formula	space group	case	functional	remark	result
Mo2SbS2	P21/m	neutral Va_Mo, site 2e at 0.34 0.25 0.52, Mo-rich	r²SCAN	-	formation energy without structural relaxation 2.60 eV; change in total magnetic moment 0.0 Bohr magnetons
scandium niobium oxide (ScNb2O6)	P21/c	neutral Va_O, site 4e at 0.44 0.2 0.64, O-rich	r²SCAN	-	formation energy without structural relaxation 6.57 eV
CdAl4P4Se	R3m	neutral Va_P, site 3a at 0 0 0.05, P-rich	r²SCAN	-	formation energy without structural relaxation 4.83 eV; change in total magnetic moment 1 Bohr magnetons
tungsten molybdenum sulfide (WMoS4)	Amm2	neutral Va_W, W-rich	r2SCAN+rVV10	-	formation energy without structural relaxation 7.42 eV; change in total magnetic moment 0.0 Bohr magnetons
intermetallic ScFe6Sn6	P6/mmm	neutral Va_Sc, Sc-rich	r²SCAN	-	formation energy without structural relaxation 1.94 eV; change in total magnetic moment 0.0 Bohr magnetons
Ca3Si9B36C	R3m	neutral Va_Ca, Ca-rich	r²SCAN	-	formation energy without structural relaxation 4.32 eV; change in total magnetic moment 0.0 Bohr magnetons
calcium palladium phosphide (CaPd5P2)	Immm	neutral Va_Pd, site 8l at 0 0.2 0.35, Pd-rich	r²SCAN	-	formation energy without structural relaxation 1.36 eV; change in total magnetic moment 0.0 Bohr magnetons
SrY2Si3O10	P21/m	neutral Va_Sr, Sr-rich	r²SCAN	-	formation energy without structural relaxation 11.81 eV; change in total magnetic moment 2 Bohr magnetons
HfGe2	Cmcm	neutral Hf vacancy, Hf-rich	r²SCAN	-	formation energy without structural relaxation 2.67 eV
strontium sulfide (SrS3)	P-421m	neutral Va_Sr, Sr-rich	r²SCAN	-	formation energy without structural relaxation 6.72 eV
gadolinium scandium oxide (GdScO3)	Pnma	neutral Va_Sc, Sc-rich	r²SCAN	-	formation energy without structural relaxation 15.53 eV; change in total magnetic moment 1 Bohr magnetons
L10 MnIr	-	neutral Va_Ir, Ir-rich	r²SCAN	-	formation energy without structural relaxation 2.64 eV; change in total magnetic moment 0.0 Bohr magnetons
titanium tantalum carbide (TiTaC2)	P4/mmm	neutral Va_Ti, Ti-rich	r²SCAN	-	formation energy without structural relaxation 6.66 eV; change in total magnetic moment 0.0 Bohr magnetons
titanium silicide (Ti2Si)	I4/mcm	neutral Va_Ti, Ti-rich	r²SCAN	-	formation energy without structural relaxation 4.23 eV
Ti6CN2	P42/mnm	neutral Va_N, N-rich	r²SCAN	-	formation energy without structural relaxation 4.96 eV; change in total magnetic moment 0.0 Bohr magnetons
layered perovskite Sr2IrO4	-	neutral Va_Ir, Ir-rich	r²SCAN	-	formation energy without structural relaxation 4.49 eV; change in total magnetic moment 3.5 Bohr magnetons
lithium chromium titanium selenide (LiCr2TiSe6)	P-3m1	neutral Va_Li, Li-rich	r2SCAN+rVV10	-	formation energy without structural relaxation 2.46 eV; change in total magnetic moment 0.8 Bohr magnetons
chalcopyrite AgGaSe2	-	neutral Va_Se, Se-rich	r²SCAN	-	formation energy without structural relaxation 3.64 eV; change in total magnetic moment 0.0 Bohr magnetons
BaSc2Si3O10	P21/m	neutral Va_Ba, Ba-rich	r²SCAN	-	formation energy without structural relaxation 11.89 eV; change in total magnetic moment 2 Bohr magnetons
intermetallic ScZn12	I4/mmm	neutral Va_Sc, Sc-rich	r²SCAN	-	formation energy without structural relaxation 3.17 eV; change in total magnetic moment 0.0 Bohr magnetons
lanthanum platinum boride (LaPt2B)	P6222	neutral Va_Pt, Pt-rich	r²SCAN	-	formation energy without structural relaxation 2.83 eV; change in total magnetic moment 0.0 Bohr magnetons
AlVO4	P-1	neutral O vacancy, site 2i at 0.16 0.6 0.93, O-rich	r²SCAN	-	formation energy without structural relaxation 5.35 eV; change in total magnetic moment 2 Bohr magnetons
Cu2FeGeS4	I-42m	neutral Va_Cu, Cu-rich	r²SCAN	-	formation energy without structural relaxation 0.85 eV
YRh2B2C	I4/mmm	neutral Va_Rh, Rh-rich	r²SCAN	-	formation energy without structural relaxation 2.28 eV; change in total magnetic moment 0.0 Bohr magnetons
intermetallic NiPd2Pt2	I4/mmm	neutral Va_Ni, Ni-rich	r²SCAN	-	formation energy without structural relaxation 1.48 eV; change in total magnetic moment -1.2 Bohr magnetons
silver magnesium aluminum sulfide (AgMg2AlS4)	I-42m	neutral Va_Al, Al-rich	r²SCAN	-	formation energy without structural relaxation 7.43 eV; change in total magnetic moment 1 Bohr magnetons
intermetallic ScAgZn10	Pmmm	neutral Va_Sc, Sc-rich	r²SCAN	Another defect let the crystal relax to a form that is 35 meV per atom lower, so the crystal is unstable at 0 K, and these numbers are for the undistorted form	formation energy without structural relaxation 2.72 eV; change in total magnetic moment 0.0 Bohr magnetons
LaY3O6	Ia-3	neutral Y vacancy, Y-rich	r²SCAN	-	formation energy without structural relaxation 15.60 eV; change in total magnetic moment 1 Bohr magnetons
intermetallic Mn4Co11Ga5	R-3m	neutral Va_Co, site 6c at 0 0 0.05, Co-rich	r²SCAN	-	formation energy without structural relaxation 1.08 eV; change in total magnetic moment 0.6 Bohr magnetons
zirconium aluminum nitride (Zr3AlN)	Cmcm	neutral Va_N, N-rich	r²SCAN	-	formation energy without structural relaxation 5.02 eV; change in total magnetic moment 0.0 Bohr magnetons
zirconium niobium oxide (ZrNb3O6)	R-3	neutral Va_O, site 18f at 0.02 0.2 0.67, O-rich	r²SCAN	-	formation energy without structural relaxation 6.27 eV; change in total magnetic moment 0.0 Bohr magnetons
FeB-type MnB	Pnma	neutral B vacancy, B-rich	r²SCAN	-	formation energy without structural relaxation 2.40 eV; change in total magnetic moment 2 Bohr magnetons